DFT results

With HSE06 ΔSCF on r²SCAN geometries, we obtain for Au at the Zr position in baddeleyite (ZrO2) (charge +1, atom: O with 1 Au at 1.98 Å and 2 Zr at 2.12 to 2.15 Å, 2.0 Å from the defect) (remark: such values missed their lab check) an O 1s XPS chemical shift vs. the equivalent site in the defect-free crystal of 1.09 eV and an O 1s core-level binding energy shift relative to the average over O sites in the perfect crystal of 0.84 eV.

With r²SCAN ΔSCF, we obtain for an O atom (of a hydroxyl; neighbours Ga at 1.87 Å (which has 4 O), Zn at 2.16 Å (5 O); H at 0.971 Å; 0.97 Å from the defect) at interstitial H (charge -1; as a hydroxyl; nearest metals Ga at 2.3 Å, Zn at 2.6 Å, Zn at 2.7 Å, Ga at 2.7 Å and Ga at 3.4 Å) in a-Ga-Zn-O (cation ratio Ga:Zn = 1:5) (remark: a learned potential made the glass; metals trap two of the electrons, and in HSE06 such forms are almost never as stable as charge +1; without the cell's charged background, about 0.2 eV higher per unit of positive charge) a ΔEB(O 1s) with respect to the pristine-film O average of 1.00 eV.

Calculations on an O atom (of a hydroxyl; neighbours Ga at 1.92 Å (which has 5 O), Ga at 2.17 Å (5 O); H at 0.970 Å; 0.97 Å from the defect) at interstitial H (charge -1; as a hydroxyl; nearest metals Ga at 2.3 Å, Ga at 2.3 Å, Zn at 3.0 Å, Ga at 3.0 Å and Ga at 3.1 Å) in a-Ga-Zn-O (cation ratio Ga:Zn = 5:1) with HSE06 ΔSCF on r²SCAN geometries (remark: a learned potential made the glass; the structure isn't a minimum in HSE06; metals trap two of the electrons; without the cell's charged background, about 0.2 eV higher per unit of positive charge) yield a ΔEB(O 1s) with respect to the pristine-film O average of -0.14 eV.

With r²SCAN ΔSCF on HSE06 geometries, we obtain for an O atom (bonded to 2 Si at 1.59 to 1.60 Å with an angle of 155°; 2.5 Å from the defect's centre; 2.1 Å into the amorphous SiO2 from the interface) at interstitial H (charge -1; 4.1 Å into the amorphous SiO2 from the interface) in a stack of monoclinic HfO2(001)/amorphous SiO2 stack (remark: atoms' shifts narrowly missed their lab check; one small model of the interface; includes this model's interface dipole) an O 1s core-level shift relative to the mean binding energy inside the defect-free monoclinic HfO2 of 1.05 eV.

Calculations on an O atom (neighbours Ga at 1.91 Å (which has 3 O), Ga at 1.99 Å (5 O), Zn at 2.02 Å (4 O), In at 2.29 Å (5 O); 2.67 Å from the defect) at an O vacancy holding one H (charge -1; as H on metal; the missing O was bonded to 2 In, 1 Ga and 1 Zn; nearest metals In at 2.1 Å, Zn at 2.1 Å, Ga at 2.3 Å, In at 2.9 Å and Ga at 3.4 Å) in a-In–Ga–Zn–O with cation ratio In:Ga:Zn = 2:3:1 with r²SCAN ΔSCF (remark: not checked against measurements; a learned potential made the glass; it may ionize in a larger cell; metals trap two of the electrons, and in HSE06 such forms are almost never as stable as charge +1; without the cell's charged background, about 0.2 eV higher per unit of positive charge) yield a ΔEB(O 1s) with respect to the pristine-film O average of -0.24 eV.

Calculations on an O atom (bonded to 3 Al at 1.73 to 1.90 Å; 2.8 Å from the defect's centre; 3.5 Å into the amorphous Al2O3 from the electrode's outer plane) at interstitial O (1.7 Å into the amorphous Al2O3 from the electrode's outer plane) in a stack of TiN(001)/amorphous Al2O3/TiN(001) with an excess of 5.2 O atoms nm⁻² with PBEsol ΔSCF on r²SCAN geometries (remark: atoms' shifts narrowly missed their lab check; one small model of the interface; the stack has a lower, rebuilt form; includes a wider rearrangement of the stack; atoms move off their sites; the shift's zero is unsure by a few tenths of an eV) yield a shift in the oxygen 1s core-electron binding energy from its mean between 3 and 5.5 Å from the metal in defect-free amorphous Al2O3 of -0.23 eV, an initial-state part of the O 1s XPS chemical shift, measured from the mean line position 3–5.5 Å away from the metal in amorphous Al2O3 with the defect absent of -0.21 eV and a final-state contribution to the O 1s core-level shift relative to the average line 3 to 5.5 Å from the metal in defect-free amorphous Al2O3 of -0.02 eV.

With HSE06 ΔSCF on r²SCAN+rVV10 geometries, we obtain for an O atom (in C5H3F6O2; bonded to H and C; donating an H bond to O) of reacted hexafluoroacetylacetone (enol) (turned into C5H3F6O2 (with H from the slab, on Si)) on Si(110) slab with every first-layer Si singly terminated by H (adsorbed at a surface density of 0.80 × 10¹⁴ per cm²) (remark: not checked against measurements; other products may be lower) a ΔBE of O 1s with respect to O bonded to H and C in isolated gas-phase hexafluoroacetylacetone of -2.03 eV.

With PBEsol ΔSCF on r²SCAN+rVV10 geometries, we obtain for an O atom (bonded to H and C, and to Ti of the surface; donating an H bond to F) of intact adsorbed EtOH on fluorinated anatase TiO2(101) slab with F densities of 5.2 nm⁻² (terminal) and 5.2 nm⁻² (bridging) (adsorbed at a surface density of 0.86 × 10¹⁴ per cm²) (remark: not checked against measurements) an O 1s binding energy shift referenced to O bonded to H and C in gaseous ethanol of 0.69 eV.

Calculations on an O atom (of a hydroxyl; neighbours Ga at 1.90 Å (which has 4 O), Zn at 2.04 Å (4 O), Zn at 2.26 Å (5 O); H at 1.011 Å; 1.01 Å from the defect) at interstitial H (charge +1; as a hydroxyl; nearest metals Zn at 2.3 Å, Zn at 2.5 Å, Ga at 2.6 Å, Zn at 2.8 Å and Zn at 2.9 Å) in a-Ga-Zn-O (cation ratio Ga:Zn = 1:2) with HSE06 ΔSCF on r²SCAN geometries (remark: a learned potential made the glass; without the cell's charged background, about 0.2 eV higher per unit of positive charge) yield a ΔEB(O 1s) with respect to the pristine-film O average of 1.10 eV.

With HSE06 ΔSCF on r²SCAN geometries, we obtain for a pair made of O at an interstitial site and Sb at the Si position in zinc-blende Si0.5Ge0.5 (an ordered alloy, charge -1, atom: O with 2 Si at 1.75 to 1.76 Å, part of the defect) (remark: such values missed their lab check; one k-point can split like atoms by about 0.3 eV) an O 1s core-level shift with respect to the oxygen interstitial in the 0 charge state of -1.03 eV.

With r²SCAN ΔSCF on HSE06 geometries, we obtain for an O atom (bonded to 1 O at 1.46 Å, 1 Zn at 2.13 Å, 1 Ga at 2.25 Å and 1 In at 2.35 Å; bonded to the added O; 3.3 Å into the amorphous InGaZnO4 from the interface) at interstitial O (charge 0; 3.2 Å into the amorphous InGaZnO4 from the interface) in a stack of a-SiO2/a-InGaZnO4 stack (remark: atoms' shifts narrowly missed their lab check; one small model of the interface; includes a wider rearrangement of the stack) an O 1s BE shift vs. the same atom without the defect of 1.62 eV.

Calculations on a hydroxyl's O at interstitial H (charge -1; with two electrons trapped on metals) in amorphous In-Ga-Zn oxide (In:Ga:Zn = 1:1:4) with HSE06 ΔSCF on r²SCAN geometries (remark: a learned potential made the glass; without the cell's charged background, about 0.2 eV higher per unit of positive charge; most sites may ionize in a larger cell; some sites aren't minima in HSE06; some sites include a lasting rearrangement of the glass; most sites are probably less stable than at charge +1) yield an O 1s XPS binding-energy shift from the element's mean in the defect-free film (26-site average) of 1.05 eV, an Eb(O 1s, lowest of 26 sites) − Eb(O 1s, defect-free film mean) of 0.18 eV, a highest of 26 site-resolved oxygen 1s binding-energy shifts, with the oxygen mean in the defect-free film taken as zero of 2.37 eV, a ΔEB(O 1s) averaged over the 5 sites with a first coordination shell of 1 Ga and 2 Zn, measured from the mean O value in the film without defects of 1.35 eV, a ΔEB(O 1s) averaged over the 3 sites with a first coordination shell of 1 In and 1 Zn, measured from the mean O value in the film without defects of 0.65 eV and a ΔEB(O 1s) averaged over the 4 sites with a first coordination shell of 1 In and 2 Zn, measured from the mean O value in the film without defects of 0.68 eV.